Computed values

Al4Sb3As (space group P-43m), Pt on Al's site, an ordered alloy
functional: DD-RSH-CAM
nearest-neighbour distance d_NN of Pt (neighbour: As), charge +1: 2.44 Å
Δr(Pt) from the lattice site, q = +1: 0.25 Å
nearest-neighbour distance d_NN of Pt (neighbour: As), charge 0: 2.45 Å
Δr(Pt) from the lattice site, q = 0: 0.24 Å
nearest-neighbour distance d_NN of Pt (neighbour: As), charge -1: 2.46 Å
Δr(Pt) from the lattice site, q = -1: 0.19 Å